First-principles data

formula; space group; theory; magnetic moment [μB/atom]
HgMgBa4P4; Cm; r2SCAN+rVV10; 0.00